DFT results

## trigonal Fe3Co2Ni in P3m1, no. 156, (11-20) surface, thickness t = 3.7 Å
PBEsol results
remark: not the ground state
DOS within ~0.2 eV of EF: 1.194 states/eV per atom
degree of spin polarisation around EF: -65.09 %
largest atomic spin magnetic moment: 2.914 Bohr magnetons

## triclinic Zr2AlSi2 in P-1, no. 2, Ga_Al center, substituted fraction x = 1/6
HSE06 results
DOS within ~0.4 eV of EF: 0.375 states/eV per atom